Simulation summary

Crystal	Space group	Method	Lowest q = 0 optical phonon frequency ν_opt (minus sign if imaginary) [cm⁻¹]
HfMoS4	Pm	HSE06+D3(BJ)	106.2